Simulation summary

Crystal & Symmetry & System & Method & Remark & Result \\
\hline
diamond cubic silicon & - & point defect Ta$_{i}$, charge +2, spin 3/2, about Td symmetry, nucleus: Si with 4 Si at 2.35 to 2.36 Å, 6.1 Å from the atom with the most spin, mean of 24 alike & HSE06 hybrid DFT & sensitive to the k-mesh & net spin on the atom (in its Voronoi cell) 0.008 electrons; net s spin on the atom (in its PAW sphere) 0.001 electrons; net p spin on the atom (in its PAW sphere) 0.002 electrons \\
monoclinic hafnium oxide & P2$_1$/c & point defect Co$_{Hf}$, charge -2, spin 3/2, about C1 symmetry, nucleus: Co with 6 O at 2.06 to 2.29 Å, part of the defect and with the most spin & HSE06 hybrid DFT & - & net spin on the atom (in its Voronoi cell) 2.767 electrons; net s spin on the atom (in its PAW sphere) 0.007 electrons; net p spin on the atom (in its PAW sphere) 0.011 electrons; net d spin on the atom (in its PAW sphere) 2.736 electrons \\
4H-silicon carbide & P6$_3$mc & point defect Fe$_{Si}$, 4H polytype, charge -2, spin 2, on the hexagonal site of Si, about Cs symmetry, nucleus: Si with 4 C at 1.82 to 1.91 Å, 3.07 Å from the atom with the most spin, mean of 2 alike, the higher in isotropic coupling's size of 2 such & PBEsol on HSE06 geometries & sensitive to the k-mesh & net spin on the atom (in its Voronoi cell) 0.016 electrons \\
β-silicon nitride & P6$_3$/m & point defect Ti$_{i}$, charge +1, spin 3/2, about S6 symmetry, nucleus: Si with 4 N at 1.73 to 1.74 Å, 4.53 Å from the atom with the most spin, mean of 6 alike & r2SCAN on HSE06 geometries & - & net spin on the atom (in its Voronoi cell) 0.003 electrons \\
α-quartz silica & P3$_2$21 & point defect Cr$_{Si}$, charge 0, spin 1, about C2 symmetry, nucleus: Si with 4 O at 1.61 to 1.62 Å, 3.13 Å from the atom with the most spin, mean of 2 alike, the higher in isotropic coupling's size of 2 such & r2SCAN on HSE06 geometries & - & net spin on the atom (in its Voronoi cell) 0.006 electrons \\